According to PBEsol, K3TeO3F3 [R3, #146] (-3% isotropic strain within the (0001) plane) has a theoretical smallest valence-to-conduction band gap at the same k-point of 2.734 eV.